First-principles data

compound, case, theory, remark, result
OH-terminated amorphous HfO2 (6.7 OH nm⁻²), "reaction imidazole → N2C3H3* + H* (by N-H scission), slab cell with a surface area of 1.19 nm²", HSE06-D3(BJ)//r²SCAN+rVV10, not checked against measurements; one patch of a glass that a learned potential made, reaction energy from the separated reactants to the adsorbed products -0.97 eV
Cu2O(100) with 5.6 bridging OH per nm² (a model of copper's native oxide), "reaction HfCl4 → HfCl3* + Cl* at a full inhibitor layer of (dimethylamino)trimethylsilane (bound by SiMe3(NMe2) + H* → SiC3H9* + C2H7N; 2.8 per nm²), 1.43 nm² cell", rev-vdW-DF2//r²SCAN+rVV10, "not checked against measurements; a product has no bond to the surface, and might desorb; a surface atom is drawn up, over an unknown barrier", reaction energy from the separated reactants to the adsorbed products -0.92 eV
decomposition of adsorbed Al(CH3CH(CH3)O)I2 to surface-bound Al(CH3CH(CH3)O)I and one I adatom on the Al-terminated (110) surface of Al3Ti, -, r²SCAN+rVV10//rev-vdW-DF2, this method puts whole depositions too far uphill, ΔE_rxn (species adsorbed separately) 0.17 eV
CCCHCHCCC* → CCHCHCC* + C2* on Mo(110), -, r²SCAN+rVV10//rev-vdW-DF2, not checked against measurements, ΔE_rxn (species adsorbed separately) -0.58 eV
"amorphous WO3 with an OH density of 4.1 nm⁻², as a model of native W oxide", "reaction O-H* + HfCl4 → O-HfCl3* + HCl, slab cell with a surface area of 1.46 nm²", rev-vdW-DF2//r²SCAN+rVV10, not checked against measurements; one patch of a glass that a learned potential made, reaction energy from the separated reactants to the adsorbed products -0.81 eV; reaction energy from the separated reactants to the separated products -0.61 eV; desorption energy E_des of the gas-phase product 0.20 eV
decomposition of surface-bound CH3CH(CH3)CHC(CH3)CH3 to surface-bound CH3C(CH3)CHC(CH3)CH3 and hydrogen adatom on Ru(0001), -, optB88-vdW//rev-vdW-DF2, not checked against measurements, ΔE_rxn (species adsorbed separately) -0.48 eV
Al(CH3)F(a) → Al(CH3)(a) + F(a) on CoAl(110)-Al/Co, -, optB88-vdW//rev-vdW-DF2, this method puts whole depositions too far uphill, ΔE_rxn (species adsorbed separately) 0.55 eV
β-Si3N4(0001) with 6.0 NH2 and 6.0 NH per nm², "etch step (*N)2HfF2 + HCl(g) → (*N)HfClF2 + *NH (HCl breaking the Hf-N back bond; once the site has reacted with 1 HF; Hf in place of the reacting Si atom; the site also has a dative bond to *NH; the site also has a dative bond to *NH2), 1.50 nm² cell", r²SCAN+rVV10, not checked against measurements; other bonds change too, energy change on forming the product from the separated reactants at the most favourable site identified -1.27 eV
C6H6_ad + O_ad → cyclo[CCHCHCHCHCH]_ad + OH_ad on W(110), -, RPBE//rev-vdW-DF2, not checked against measurements, ΔE_rxn (species adsorbed separately) 1.26 eV
*CHCHCHC + *O → *CCHCHC + *OH on Ir(111), -, rev-vdW-DF2, not checked against measurements, ΔE_rxn (species adsorbed separately) -0.02 eV
clean Cu(111) surface, "reaction RuCpEt(CO)2 → C9H9O2Ru* + H* (by C-H scission; RuCpEt(CO)2 = dicarbonyl(cyclopentadienyl)(ethyl)ruthenium), slab cell with a surface area of 0.88 nm²", rev-vdW-DF2//r²SCAN+rVV10, not checked against measurements, reaction energy from the separated reactants to the adsorbed products -0.14 eV
biaxially strained (+3.0%) clean Si(001)-(2×1), "reaction Ge (second layer) + Si (top layer) → Ge (top layer) + Si (second layer) (direct exchange between the top two layers; the two bonded atoms swap places directly, with no adatom or vacancy to help), lateral cell area of 2.51 nm²", r²SCAN+rVV10, not checked against measurements; a bare dimer is flat rather than buckled in some state; on this stretched face a flat dimer may be lower; other bonds change too, "reaction energy, E(products) − E(reactants) -0.29 eV"